Computed values

Q: What does r2SCAN+U give for V₂OF₅ [P1, no. 1]?
A: The volume per atom is 12.6 Å3/atom.

Task: estimate the r²SCAN result for CaPdAs [I4₁md, no. 109].
Answer: formation energy -1.06 eV per atom